## hexagonal BaScGeH [P6̄m2]
PBEsol results
shear modulus (Hill average): 28.66 GPa
Young's modulus (Hill average): 72.28 GPa
Poisson's ratio (Hill average): 0.261
longitudinal speed of sound in a polycrystal: 4.271 km/s
transverse speed of sound in a polycrystal: 2.428 km/s
elastic Debye temperature: 287.4 K